5-layer stack of WS2 in AbA BcB CaC AbA BaB stacking, sites lettered from the bottom, anions in capitals
functional: r2SCAN+rVV10
remark: not checked against measurements
mean electrostatic potential at layer 2's atoms minus layer 1's (from the bottom): -46.6 mV
electron transfer upward from layer 1 to layer 2: 1.65 ×10¹² cm⁻²
mean electrostatic potential at layer 3's atoms minus layer 2's (from the bottom): -55.0 mV
electron transfer upward from layer 2 to layer 3: 1.70 ×10¹² cm⁻²
mean electrostatic potential at layer 4's atoms minus layer 3's (from the bottom): -55.8 mV
electron transfer upward from layer 3 to layer 4: 1.70 ×10¹² cm⁻²

low-density a-InGaZnO$_{4}$ model with ρ = 5.53 g·cm⁻³, Ga atom (bonded to 5 O; 3.84 Å from the defect) at interstitial H (charge -1; as a hydroxyl; nearest metals Zn at 2.4 Å, Zn at 2.4 Å, Ga at 2.5 Å, In at 2.9 Å and Ga at 2.9 Å)
functional: r2SCAN
remark: not checked against measurements; a learned potential made the glass; metals trap two of the electrons, and in HSE06 such forms are almost never as stable as charge +1; includes a lasting rearrangement of the glass; without the cell's charged background, about 0.2 eV higher per unit of positive charge; with the core hole its sign may differ
initial-state Ga 1s binding-energy shift (relative to its element's mean in the defect-free film): 0.03 eV
initial-state Ga 1s binding-energy shift (relative to the same atom without the defect): 0.01 eV